First-principles data

## stibnite Sb2S3, Va_S center, Wyckoff position 4c at (0.2, 0.25, 0.31), growth conditions giving the defect its lowest formation energy
r²SCAN+rVV10 with HSE06 band edges results
remark: further charges may be stable
formation energy with Fermi level at valence band top (charge +2): -1.10 eV
formation energy with Fermi level at valence band top (charge 0): 1.20 eV